DFT results

one Cu atom on free-standing monolayer 1H-WSe2 with two neighbouring empty Se columns
functional: rev-vdW-DF2 on r²SCAN+rVV10 geometries
remark: not checked against measurements; leaving the opening costs more
ΔE‡ for passage through the sheet, relative to the landing site: 1.36 eV

one Y atom on free-standing monolayer 1H-MoSe2 with one Se vacancy in the upper face
functional: HSE06+rVV10 on r²SCAN+rVV10 geometries
remark: not checked against measurements
crossing barrier from the upper face to the lower face, with the landed adatom as initial state: 4.63 eV
permeation barrier through the sheet from the lower side, relative to the adsorption site where the atom lands: 1.66 eV

single Zr atom on a pristine graphene monolayer without a substrate
functional: HSE06+rVV10 on r²SCAN+rVV10 geometries
remark: not checked against measurements; assumes that the spin changes freely
ΔE‡ for passage through the sheet, relative to the landing site: 7.57 eV

free-standing monolayer h-BN with a four-atom hole (one N and its three neighbours) whose 6 rim atoms are O-substituted, plus one adsorbed Y atom
functional: HSE06+rVV10 on r²SCAN+rVV10 geometries
remark: not checked against measurements; leaving the opening costs more
ΔE‡ for passage through the sheet, relative to the landing site: 0.28 eV